First-principles data

According to Boltzmann equation in r2SCAN+U, V3(BO3)2 in Pnnm, no. 58 (temperature: 300) has a r2SCAN+U BTE mode-averaged phonon linewidth normalized by frequency at 300 K of 0.81 % and a κC/(κP + κC) at T = 300 K (r2SCAN+U phonon BTE) of 1.49 %.